crystal & space group & case & theory & result \\
\hline
Ca2MgMn2As2O2 & I4/mmm, no. 139 & double counting: following, kelvin: 600 & PBEsol+DMFT at 600 K, paramagnetic & DMFT band gap in the paramagnetic phase 0.9 eV; DMFT long-time local moment along one axis in the paramagnetic state, maximum over sites 4.5 μB; max. local √⟨m_z²⟩ (DMFT) 4.54 μB \\
BaCr(CO3)2 & I4/m, no. 87 & - & r²SCAN+U & total magnetic moment per atom 0.00 Bohr magnetons per atom \\